Computed values

At the r2SCAN level, Mg$_{2}$PdZn (Cmcm, #63) shows a nearest neighbours (Zn–Zn) of 2.48 Å, a nearest neighbours (Pd–Zn) of 2.56 Å and a nearest neighbours (Mg–Pd) of 2.66 Å.
According to r2SCAN+rVV10, KTl$_{2}$Cl$_{3}$ (Immm, #71) has a nearest neighbours (K–Cl) of 3.09 Å and a nearest neighbours (Tl–Cl) of 3.16 Å.
At the r2SCAN+rVV10 level, Cs$_{2}$AgI$_{3}$ (Pnma, #62) shows a nearest neighbours (Ag–I) of 2.84 Å and a nearest neighbours (Cs–I) of 3.79 Å.
According to r2SCAN, Ni$_{3}$AgSb$_{8}$ (R$\bar{3}$, #148) has a nearest neighbours (Ni–Sb) of 2.56 Å and a nearest neighbours (Ag–Sb) of 2.81 Å.
According to r2SCAN+U+rVV10, RbBiCo$_{2}$Cl$_{8}$ (R$\bar{3}$, #148) has a nearest neighbours (Co–Cl) of 2.20 Å, a nearest neighbours (Bi–Cl) of 2.72 Å and a nearest neighbours (Rb–Cl) of 3.59 Å.
According to r2SCAN, BaMg2ZnIn (I4mm) has a nearest neighbours (Zn–In) of 2.72 Å, a nearest neighbours (Mg–Zn) of 2.86 Å and a nearest neighbours (Ba–In) of 3.68 Å.
At the r2SCAN+rVV10 level, Ba$_{2}$(CN$_{2}$)ICl (Cm, #8) shows a nearest neighbours (C–N) of 1.23 Å, a nearest neighbours (Ba–N) of 2.71 Å, a nearest neighbours (Ba–Cl) of 3.10 Å and a nearest neighbours (Ba–I) of 3.46 Å.
At the r2SCAN level, Sc$_{4}$Ni$_{2}$In$_{5}$ (P2/m, #10) shows a nearest neighbours (Ni–Ni) of 2.56 Å, a nearest neighbours (Sc–Ni) of 2.61 Å, a nearest neighbours (Ni–In) of 2.77 Å and a nearest neighbours (In–In) of 2.97 Å.
According to r2SCAN+rVV10, C$_{13}$H$_{13}$NO (P$\bar{1}$, #2) has a nearest neighbours (H–O) of 1.01 Å, a nearest neighbours (H–N) of 1.02 Å, a nearest neighbours (C–H) of 1.08 Å, a nearest neighbours (C–O) of 1.36 Å and a nearest neighbours (C–C) of 1.39 Å.
According to r2SCAN, Ca$_{5}$In$_{2}$Ge (I4/mcm, #140) has a nearest neighbours (In–In) of 2.81 Å, a nearest neighbours (Ca–In) of 3.21 Å and a nearest neighbours (Ca–Ge) of 3.37 Å.
At the r2SCAN level, BaAu$_{3}$In$_{2}$ (Cmcm, #63) shows a nearest neighbours (Au–Au) of 2.73 Å, a nearest neighbours (Au–In) of 2.73 Å and a nearest neighbours (Ba–Au) of 3.45 Å.
According to r2SCAN+U, SnFeSr₂O₆ (No. 225) has a nearest neighbours (Fe–O) of 1.93 Å, a nearest neighbours (Sn–O) of 2.03 Å and a nearest neighbours (Sr–O) of 2.80 Å.
According to r2SCAN, In$_{6}$PoO$_{12}$ (R$\bar{3}$, #148) has a nearest neighbours (Po–O) of 2.04 Å and a nearest neighbours (In–O) of 2.10 Å.
At the r2SCAN level, La$_{2}$MnAgN (P4/mmm, #123) shows a nearest neighbours (Mn–N) of 1.91 Å, a nearest neighbours (La–N) of 2.66 Å and a nearest neighbours (La–Ag) of 3.27 Å.
According to r2SCAN, Cd3O2(SO4) (P-1) has a nearest neighbours (S–O) of 1.48 Å and a nearest neighbours (Cd–O) of 2.13 Å.
At the r2SCAN level, CdPaF6 (Fm-3m) shows a nearest neighbours (Pa–F) of 2.20 Å and a nearest neighbours (Cd–F) of 2.22 Å.
According to r2SCAN, Ti$_{6}$WFe$_{5}$ (Immm, #71) has a nearest neighbours (Ti–Fe) of 2.58 Å and a nearest neighbours (Ti–W) of 2.66 Å.
At the r2SCAN+U level, Li2SrCoO4 (I-42m) shows a nearest neighbours (Co–O) of 1.80 Å, a nearest neighbours (Li–O) of 2.01 Å and a nearest neighbours (Sr–O) of 2.50 Å.
At the r2SCAN level, EuZrS$_{3}$ (Pnma, #62) shows a nearest neighbours (Zr–S) of 2.47 Å and a nearest neighbours (Eu–S) of 2.96 Å.
According to r2SCAN+rVV10, La$_{4}$PTe$_{3}$ (I4/mmm, #139) has a nearest neighbours (La–P) of 2.92 Å and a nearest neighbours (La–Te) of 3.18 Å.
At the r2SCAN level, V2NiAl (P4/mmm) shows a nearest neighbours (Ni–Al) of 2.49 Å and a nearest neighbours (V–V) of 2.49 Å.
According to r2SCAN, RuIr (Pmma, #51) has a nearest neighbours (Ru–Ru) of 2.66 Å and a nearest neighbours (Ru–Ir) of 2.67 Å.
At the r2SCAN level, Sc$_{6}$AuIn$_{3}$ (P2$_{1}$/m, #11) shows a nearest neighbours (Sc–Au) of 2.67 Å, a nearest neighbours (Sc–In) of 2.94 Å and a nearest neighbours (Sc–Sc) of 3.10 Å.
At the r2SCAN level, TiW$_{2}$ (Fmmm, #69) shows a nearest neighbours (W–W) of 2.72 Å and a nearest neighbours (Ti–Ti) of 2.75 Å.